Calculated properties

Q: What does r2SCAN+rVV10 give for polar orthorhombic HfO2 (S.G. 29, Pca21), 1.56% O site vacancies, uncompensated (biaxially strained (0%) (001) film, Hf32O63 cell, single-domain reversal with O anions crossing the cation planes, through the Pbcm structure) (remark: not checked against measurements)?
A: The switching barrier Eb is 160.3 meV per formula unit, the ΔE(reversed − initial), same dopant site occupancy is 0.0 meV per formula unit and the spontaneous polarization Ps (half the switched charge along c) is 67.5 μC cm⁻².

Task: estimate the HSE06 on r2SCAN+rVV10 geometries result for polar orthorhombic (Pca21) ZrO2 with Lu on 6.25% of the cation sites and compensating vacancies on 1.56% of the O sites ((111) film at +2% biaxial strain, one quasi-random Zr30Lu2O63 cell, uniform polarization reversal with oxygen crossing the cation planes, through Pbcm) (remark: not checked against measurements).
Answer: switching barrier Eb 182.5 meV per formula unit

Q: What does r2SCAN+rVV10 give for wurtzite GaN alloyed with Zn and Si at 16.7% and 16.7% of the cation sites, respectively (film orientation (0001), +2% biaxial strain, single quasi-random Ga32Zn8Si8N48 supercell, lowest unconstrained path located for switching 48 formula units) (remark: not checked against measurements)?
A: The switching barrier Eb is 99.3 meV per formula unit.

Q: What does r2SCAN+rVV10 give for wurtzite GaN alloyed with Ca and Hf at 8.33% and 8.33% of the cation sites, respectively (film orientation (0001), +2% biaxial strain, single quasi-random Ga40Ca4Hf4N48 supercell, lowest unconstrained path located for switching 48 formula units) (remark: not checked against measurements)?
A: The switching barrier Eb is 83.2 meV per formula unit.

Q: What does HSE06 on r2SCAN+rVV10 geometries give for polar orthorhombic (Pca21) ZrO2 with Ce on 12.5% of the cation sites ((111)-oriented film at 0% epitaxial strain, biaxial, one Zr28Ce4O64 special quasirandom structure, uniform switching through the t-phase) (remark: not checked against measurements)?
A: The switching barrier Eb is 24.6 meV per formula unit.

Task: estimate the PBEsol result for polar orthorhombic (Pca21) HfO2 with Ti on 12.5% of the cation sites (film orientation (001), +2% biaxial strain, single quasi-random Hf28Ti4O64 supercell, lowest unconstrained path located for switching 32 formula units) (remark: not checked against measurements; the path passes a structure below both polar states; its saddle is one of uniform reversal).
Answer: switching barrier Eb 0.3 meV per formula unit

Q: What does LDA give for polar orthorhombic (Pca21) HfO2 with Ba on 3.12% of the cation sites and Nb on 6.25% of the cation sites (stress-free, one quasi-random Hf29Nb2BaO64 cell, uniform polarization reversal through the tetragonal structure) (remark: not checked against measurements)?
A: The switching barrier Eb is 62.8 meV per formula unit, the ΔE(reversed − initial), same dopant site occupancy is -7.1 meV per formula unit and the spontaneous polarization Ps (half the switched charge along c) is 57.0 μC cm⁻².

Task: estimate the r2SCAN+rVV10 result for polar orthorhombic (Pca21) Hf0.5Zr0.5O2 with Ge on 6.25% of the cation sites and Ce on 6.25% of the cation sites (stress-free, one quasi-random Hf14Zr14Ge2Ce2O64 cell, uniform polarization reversal with the polar and spacer layers swapping roles) (remark: not checked against measurements; the band's highest image may be no saddle; another path to the same state is lower).
Answer: switching barrier Eb 53.0 meV per formula unit

Q: What does r2SCAN give for non-centrosymmetric orthorhombic Pca21 ZrO2 with Se on 6.25% of the anion positions (stress: 0, cell: Zr32O60Se4, polarization reversal path: lowest found without constraints, formula units switched: 32) (remark: not checked against measurements)?
A: The switching barrier Eb is 28.2 meV per formula unit.

Q: What does PBEsol give for HfO2 (polar orthorhombic Pca2₁) doped with La on 6.25% of the cation sublattice and charge-balanced by vacancies on 1.56% of O sites ((001) thin film, in-plane biaxial strain -2%, one Hf30La2O63 quasirandom supercell, homogeneous ferroelectric switching along the polar/spacer layer-exchange path) (remark: not checked against measurements)?
A: The switching barrier Eb is 71.4 meV per formula unit, the ΔE(reversed − initial), same dopant site occupancy is 38.7 meV per formula unit and the spontaneous polarization Ps (half the switched charge along c) is 54.8 μC cm⁻².

Task: estimate the r2SCAN result for wurtzite AlN alloyed with Ca and Ti at 8.33% and 8.33% of the cation sites, respectively ((0001) thin film, in-plane biaxial strain -3%, one Al40Ca4Ti4N48 quasirandom supercell, homogeneous ferroelectric switching along the path through the planar h-BN-like configuration) (remark: not checked against measurements).
Answer: switching barrier Eb 612.2 meV per formula unit, ΔE(reversed − initial), same dopant site occupancy 13.9 meV per formula unit and spontaneous polarization Ps (half the switched charge along c) 141.4 μC cm⁻²

Q: What does LDA give for Pca2₁ HfO2 with La on 9.38% and V on 9.38% of the cation sites (fully relaxed, one Hf26La3V3O64 SQS, uniform shift-across (SA) switching path through Pbcm, O passing through the cation planes) (remark: not checked against measurements; the polar phase is strongly distorted)?
A: The switching barrier Eb is 115.7 meV per formula unit, the ΔE(reversed − initial), same dopant site occupancy is 19.0 meV per formula unit and the spontaneous polarization Ps (half the switched charge along c) is 80.1 μC cm⁻².

Q: What does HSE06 on r2SCAN+rVV10 geometries give for wurtzite AlN alloyed with Ca and Si at 16.7% and 16.7% of the cation sites, respectively ((0001) thin film, in-plane biaxial strain -2%, one Al32Ca8Si8N48 quasirandom supercell, homogeneous ferroelectric switching along the path through the planar h-BN-like configuration) (remark: not checked against measurements)?
A: The switching barrier Eb is 585.1 meV per formula unit.

Task: estimate the LDA result for HfO2 (polar orthorhombic Pca2₁) doped with Be on 3.12% of the cation sublattice and charge-balanced by vacancies on 1.56% of O sites ((001)-oriented film at 0% epitaxial strain, biaxial, one Hf31BeO63 special quasirandom structure, uniform switching through the t-phase) (remark: not checked against measurements; the tetragonal structure is distorted).
Answer: switching barrier Eb 48.3 meV per formula unit, ΔE(reversed − initial), same dopant site occupancy 4.2 meV per formula unit and spontaneous polarization Ps (half the switched charge along c) 53.1 μC cm⁻²

Task: estimate the r2SCAN result for Hf0.75Zr0.25O2 (polar orthorhombic Pca2₁) doped with Y on 12.5% of the cation sublattice and charge-balanced by vacancies on 3.12% of O sites (σ = 0, Hf21Zr7Y4O62 SQS (one configuration), lowest path found for P reversal of 32 f.u., no constraint on the path) (remark: not checked against measurements; its saddle is one of uniform reversal).
Answer: switching barrier Eb 33.5 meV per formula unit

Task: estimate the r2SCAN result for Pca2₁ Hf0.5Zr0.5O2 with Ba on 6.25% and Nb on 12.5% of the cation sites (zero stress, single Hf13Zr13Nb4Ba2O64 SQS cell, homogeneous polarization switching with polar and spacer layers interchanged) (remark: not checked against measurements; another path to the same state is lower).
Answer: switching barrier Eb 35.9 meV per formula unit

Task: estimate the r2SCAN+rVV10 result for HfO2 (polar orthorhombic Pca2₁) doped with Lu on 6.25% of the cation sublattice and charge-balanced by vacancies on 1.56% of O sites ((111) film, +2% biaxial strain, Hf30Lu2O63 SQS cell, homogeneous polarization switching via Pbcm with O crossing the cation planes) (remark: not checked against measurements).
Answer: switching barrier Eb 179.4 meV per formula unit, ΔE(reversed − initial), same dopant site occupancy -3.3 meV per formula unit, spontaneous polarization Ps (half the switched charge along c) 70.3 μC cm⁻² and out-of-plane spontaneous polarisation 40.0 μC cm⁻²

Task: estimate the r2SCAN+rVV10 result for Pca2₁ Hf0.5Zr0.5O2 with La on 3.12% and P on 3.12% of the cation sites (σ = 0, Hf15Zr15LaPO64 SQS (one configuration), lowest path found for P reversal of 32 f.u., no constraint on the path) (remark: not checked against measurements; its saddle is one of uniform reversal).
Answer: switching barrier Eb 30.5 meV per formula unit

Task: estimate the r2SCAN result for wurtzite AlN alloyed with Mg and W at 25% and 8.33% of the cation sites, respectively (σ = 0, Al32Mg12W4N48 SQS (one configuration), homogeneous P reversal, wurtzite → h-BN-like → inverted wurtzite) (remark: not checked against measurements; an electronic state is unsure; a structure has almost no gap, so the k-mesh may be too coarse).
Answer: switching barrier Eb 117.6 meV per formula unit and ΔE(reversed − initial), same dopant site occupancy 23.3 meV per formula unit

Q: What does PBEsol give for Hf0.5Zr0.5O2 (polar orthorhombic Pca2₁) doped with Sr on 6.25% of the cation sublattice and charge-balanced by vacancies on 3.12% of O sites (film orientation (111), 0% biaxial strain, single quasi-random Hf15Zr15Sr2O62 supercell, lowest unconstrained path located for switching 32 formula units) (remark: not checked against measurements)?
A: The switching barrier Eb is 26.4 meV per formula unit.

Q: What does r2SCAN+rVV10 give for polar orthorhombic Hf0.5Zr0.5O2 (S.G. 29, Pca21), 3.12% O site vacancies, uncompensated ((111) film, +2% biaxial strain, Hf16Zr16O62 SQS cell, homogeneous polarization switching via Pbcm with O crossing the cation planes) (remark: not checked against measurements)?
A: The switching barrier Eb is 150.6 meV per formula unit, the ΔE(reversed − initial), same dopant site occupancy is -3.1 meV per formula unit, the spontaneous polarization Ps (half the switched charge along c) is 69.0 μC cm⁻² and the out-of-plane spontaneous polarisation is 39.5 μC cm⁻².

Q: What does LDA give for Pca2₁ Hf0.5Zr0.5O2 with Mg on 6.25% and Nb on 12.5% of the cation sites (zero stress, single Hf13Zr13Nb4Mg2O64 SQS cell, homogeneous polarization switching with polar and spacer layers interchanged) (remark: not checked against measurements)?
A: The switching barrier Eb is 53.8 meV per formula unit, the ΔE(reversed − initial), same dopant site occupancy is 1.5 meV per formula unit and the spontaneous polarization Ps (half the switched charge along c) is 56.5 μC cm⁻².

Q: What does LDA give for wurtzite GaN alloyed with Mg and Si at 8.33% and 8.33% of the cation sites, respectively ((0001) thin film, in-plane biaxial strain -2%, one Ga40Mg4Si4N48 quasirandom supercell, homogeneous ferroelectric switching along the path through the planar h-BN-like configuration) (remark: not checked against measurements)?
A: The switching barrier Eb is 650.2 meV per formula unit, the ΔE(reversed − initial), same dopant site occupancy is 2.1 meV per formula unit and the spontaneous polarization Ps (half the switched charge along c) is 146.0 μC cm⁻².

Task: estimate the r2SCAN+rVV10 result for Pca2₁ ZrO2 with Sc on 6.25% and Mo on 3.12% of the cation sites (stress-free, single Zr29Sc2MoO64 special quasirandom structure, collective polarization reversal through the nonpolar tetragonal intermediate) (remark: not checked against measurements).
Answer: switching barrier Eb 33.4 meV per formula unit, ΔE(reversed − initial), same dopant site occupancy -0.8 meV per formula unit and spontaneous polarization Ps (half the switched charge along c) 53.2 μC cm⁻²

Q: What does r2SCAN give for wurtzite-type AlN containing Hf at 6.25% of cation sites and charge-balancing cation vacancies at 2.08% of cation sites ((0001) thin film, in-plane biaxial strain -3%, one Al44Hf3N48 quasirandom supercell, homogeneous ferroelectric switching along the path through the planar h-BN-like configuration) (remark: not checked against measurements)?
A: The switching barrier Eb is 580.0 meV per formula unit, the ΔE(reversed − initial), same dopant site occupancy is 3.6 meV per formula unit and the spontaneous polarization Ps (half the switched charge along c) is 142.7 μC cm⁻².

Task: estimate the HSE06 on r2SCAN+rVV10 geometries result for Gd,F-codoped polar orthorhombic ZrO2 (Pca2₁) with Gd on 12.5% of cation sites and F on 6.25% of anion sites (zero stress, single Zr28Gd4O60F4 SQS cell, homogeneous polarization switching with polar and spacer layers interchanged) (remark: not checked against measurements).
Answer: switching barrier Eb 76.8 meV per formula unit

Task: estimate the r2SCAN+rVV10 result for wurtzite AlN alloyed with Li and V at 12.5% and 12.5% of the cation sites, respectively (σ = 0, Al36Li6V6N48 SQS (one configuration), homogeneous P reversal, wurtzite → h-BN-like → inverted wurtzite) (remark: not checked against measurements; a structure wasn't relaxed in its final electronic state; a structure has almost no gap, so the k-mesh may be too coarse; an electronic state is unsure).
Answer: switching barrier Eb 57.2 meV per formula unit and ΔE(reversed − initial), same dopant site occupancy -14.7 meV per formula unit

Task: estimate the PBEsol result for Na-doped wurtzite ZnO with 4.17% cation substitution and compensating O vacancies on 2.08% of O sites (σ = 0, Zn46Na2O47 SQS (one configuration), lowest path found for P reversal of 48 f.u., no constraint on the path) (remark: not checked against measurements).
Answer: switching barrier Eb 49.0 meV per formula unit

Q: What does HSE06 on r2SCAN+rVV10 geometries give for Pca2₁ ZrO2 with Zn on 6.25% and W on 6.25% of the cation sites (stress-free, single Zr28Zn2W2O64 special quasirandom structure, collective polarization reversal through the nonpolar tetragonal intermediate) (remark: not checked against measurements)?
A: The switching barrier Eb is 22.2 meV per formula unit.

Task: estimate the r2SCAN+rVV10 result for Hf0.5Zr0.5O2 (polar orthorhombic Pca2₁) doped with Ho on 6.25% of the cation sublattice and charge-balanced by vacancies on 1.56% of O sites (σ = 0, Hf15Zr15Ho2O63 SQS (one configuration), lowest path found for P reversal of 32 f.u., no constraint on the path) (remark: not checked against measurements).
Answer: switching barrier Eb 41.0 meV per formula unit

Task: estimate the r2SCAN+rVV10 result for Pca2₁ ZrO2 with Y on 3.12% and V on 3.12% of the cation sites (zero stress, single Zr30YVO64 SQS cell, homogeneous polarization switching with polar and spacer layers interchanged) (remark: not checked against measurements).
Answer: switching barrier Eb 25.2 meV per formula unit, ΔE(reversed − initial), same dopant site occupancy -0.8 meV per formula unit and spontaneous polarization Ps (half the switched charge along c) 48.4 μC cm⁻²

Task: estimate the LDA result for wurtzite AlN with Zn on 8.33% of the cation sites and Zr on 8.33% of the cation sites ((0001) film at -1% biaxial strain, one quasi-random Al40Zn4Zr4N48 cell, uniform polarization reversal through the layered hexagonal structure) (remark: not checked against measurements).
Answer: switching barrier Eb 402.1 meV per formula unit, ΔE(reversed − initial), same dopant site occupancy 1.7 meV per formula unit and spontaneous polarization Ps (half the switched charge along c) 131.4 μC cm⁻²